Computed values

## HfNbN2 (hafnium niobium nitride) in P-6m2, neutral V_N center (next to 3 Hf and 3 Nb), simulation box of 48 atoms
DFT (r2SCAN) results
mean radial displacement of the defect's first coordination shell (positive outward): -0.002 Å
largest host-atom relaxation distance: 0.053 Å

## Zr2AgIn in P4/mmm, Cu substituting for Ag, 1 in 8
hybrid DFT (HSE06) results
remark: doubtful: it includes the strain energy of another functional's geometry
substitutional energy: 0.05 eV

## InAl3P2As2 in P1, Si_P center (next to 3 Al and 1 In), substitution level 1/12
PBEsol+D3(BJ) results
remark: doubtful: it includes the strain energy of another functional's geometry
substitutional energy: 2.03 eV

## K4ICl3 in Pm-3m
DFT-PBEsol results
atomic volume: 33.9 A^3/atom

## Mg-Ir-In compound MgIr2In in Fm-3m, Ca_Mg center, substitution level 1/8
DFT-PBEsol results
electronic DOS in a window of about ±0.4 eV centered on the Fermi energy: 0.395 states/eV per atom

## TiNb5Co8Ag2 in P2/m
PET-OMat-S (machine-learned potential) results
polycrystalline shear wave velocity: 2.424 km/s
elastic Debye temperature θ_D: 336.4 K

## Zn2Ge3O8 in C2/m, (100) surface plane, 14.4 Å thick film
DFT (r2SCAN) results
ionisation energy: 6.61 eV

## Cr-Pd-Ga compound CrPd14Ga in P4/mmm, neutral V_Pd center (site 3 of 5), 32-atom supercell, elemental reference states
hybrid DFT (HSE06) results
remark: doubtful: it includes the strain energy of another functional's geometry
formation enthalpy: 1.48 eV

## IrCoGe2 (iridium cobalt germanide) in Fm-3m, (110) surface plane, 8.5 Å thick film
DFT-PBEsol results
specific surface energy: 0.76 J/m2

## Li35CoO36 (lithium cobalt oxide) in R-3m
DFT (r2SCAN) results
calculated largest energy gap near the Fermi level: 0.793 eV
calculated energy of the lowest unoccupied state relative to the highest occupied state: 0.793 eV

## Hf-Cu-Zn compound HfCu4Zn4 in I4/mmm, (100) surface plane, 16.8 Å thick film
vdW-DF2 results
remark: doubtful: it includes the strain energy of another functional's geometry
specific surface energy: 0.77 J/m2

## Pd3Ni7 in C2/m, neutral Ni vacancy (site 1 of 4), 30-atom cell
DFT (r2SCAN) results
remark: doubtful: the k-mesh, or the interpolation on it, may be too coarse
total magnetic moment per cell: 18.85 Bohr magnetons

## FeSi-type RuSi, Li_Si center, substitution level 1/16
WC results
remark: doubtful: it includes the strain energy of another functional's geometry
substitutional energy: 1.59 eV

## W5As4 (tungsten arsenide) in I4/m
DFT (r2SCAN) results
formation enthalpy: -0.05 eV/atom

## BaRuIrAs2 (barium ruthenium iridium arsenide) in I-4m2, (100) surface plane, 8.2 Å thick film
hybrid DFT (HSE06) results
electronic DOS in a window of about ±0.2 eV centered on the Fermi energy: 0.357 states/eV per atom

## Rb8K4As3P in Imm2
hybrid DFT (HSE06) results
ρ: 2.808 g/cc
avg. NN distance r_NN: 3.488 Å
unit-cell parameter a: 5.872 Å
cell parameter along the b axis: 21.67 Å
length of lattice vector c: 10.19 Å
mean interatomic distance between arsenic and its 11 nearest neighbouring atoms: 3.686 Å

## WCoGe (tungsten cobalt germanide) in Pnma
SOGGA results
remark: doubtful: it includes the strain energy of another functional's geometry
formation enthalpy: -0.12 eV/atom

## Zr3CoSi2 (zirconium cobalt silicide) in Pnma, (100) surface plane, 10.5 Å thick film
GAM results
calculated band gap E_g: 0.00 eV

## Ca-Ga-Al compound Ca6GaAl in I4/mmm, (100) surface plane, 5.2 Å thick film
DFT (r2SCAN) results
avg. NN distance r_NN: 3.246 Å
geometric slab thickness excluding atomic radii: 2.763 Å
closest atom–atom distance: 3.038 Å

## Sc5Pd4Si6 in C2/m
OFR2 results
electronic DOS in a window of about ±0.4 eV centered on the Fermi energy: 0.320 states/eV per atom

## CsNaPH in P3m1, Ge_P center, with 11.1% germanium
hybrid DFT (HSE06) results
remark: doubtful: the run may have ended in a false, metastable or unconverged electronic or spin state
calculated largest energy gap near the Fermi level: 0.702 eV
calculated energy of the lowest unoccupied state relative to the highest occupied state: 0.000 eV

## Sc4V3FeO12 in P-1
DFT (r2SCAN) results
mean interatomic distance between iron and its 6 nearest neighbouring atoms: 2.025 Å

## ZrCrMo5P4 (zirconium chromium molybdenum phosphide) in Amm2
v2-sregTM results
electronic DOS in a window of about ±0.4 eV centered on the Fermi energy: 0.594 states/eV per atom
degree of spin polarisation around E_F: 14.09 %
maximum local spin moment: 1.954 Bohr magnetons

## La-Pt-Ni-In compound La3Pt2NiIn3 in P31m, neutral In_i center, simulation box of 27 atoms
SOGGA results
remark: doubtful: the average over energy may be far from the value at the Fermi level itself, and can even change the other way
electronic DOS in a window of about ±0.4 eV centered on the Fermi energy: 0.582 states/eV per atom